HSE06 run on KLu2FeO6 (space group R-3, no. 148) finished: maximum site-projected spin moment = 2.857 μB
HSE06 run on VPb2Br6 (space group C2/m) finished: maximum site-projected spin moment = 2.675 μB
r2SCAN run on FeMn4 (space group I4/m), on the lattice of FeNi4 finished: maximum site-projected spin moment = 2.284 μB
PBEsol+SOC run on GdNbO4 (space group I4_1/amd, no. 141) finished: maximum site-projected spin moment = 6.746 μB, max. abs. orbital moment on a single atom = 0.015 μB
PBEsol run on CsNdS2 (space group P63/mmc), +3% biaxial strain in the (0001) plane, other dimensions held finished: maximum site-projected spin moment = 2.928 μB, elastic strain energy = 14.27 meV per atom, average of the two in-plane principal stresses (tension taken as positive) = 2.570 GPa
r2SCAN+rVV10 run on FeTaO4 (space group I-4m2) finished: maximum site-projected spin moment = 3.946 μB [experimental value: FeTaO4 (P42/mnm): ordered moment = 2.96 μB (for Fe, 77 K)]
r2SCAN run on LaLuFe2O6 (space group R32, no. 155) finished: maximum site-projected spin moment = 4.057 μB
SCAN+rVV10 run on Rb4RuO4 (space group C2/m, no. 12), [100]–[010] shear strain: +2.25% finished: maximum site-projected spin moment = 1.326 μB
HSE06 run on SrCrF6 (space group P312, no. 149), lattice fixed to that of SrMoF6 finished: maximum site-projected spin moment = 1.746 μB
r2SCAN run on PbRuF6 (space group R-3, no. 148), lattice fixed to that of PbMnF6 finished: maximum site-projected spin moment = 1.304 μB
optB86b-vdW+U run on CaMnF6 (space group R-3, no. 148), ε_[0001] = -3%, uniaxial finished: maximum site-projected spin moment = 2.907 μB
r2SCAN run on Na2CoSnI6 (space group R3, no. 146) finished: maximum site-projected spin moment = 2.552 μB
OFR2 run on NiGa2S4 (space group C2/m, no. 12), ε_[010] = -1.5%, uniaxial finished: maximum site-projected spin moment = 1.265 μB
LDA run on MnAl2S2Se2 (space group P1, no. 1) finished: maximum site-projected spin moment = 4.545 μB
HISS run on In3TiAl2Sb6 (space group Pmm2, no. 25) finished: maximum site-projected spin moment = 1.041 μB
LDA run on Ba2RuTlO6 (space group Fm-3m, no. 225) (remark: not the ground state) finished: maximum site-projected spin moment = 1.792 μB